Simulation summary

At the r²SCAN level, the gadolinium iron oxide Gd3FeO6 (#36) shows a V/N of 13.9 Å3/atom. According to r2SCAN+U, the cesium vanadium oxide Cs2V5O13 (#107) has a lowest optical phonon frequency ω_opt(Γ) of 35 1/cm.